Computed values

crystal & space group & functional & remark & ω$_{max}$(Γ) [cm-1] \\
\hline
BaIn2 & P4/nmm & PET-OMAD-S (machine-learned potential) & without LO-TO splitting & 125 \\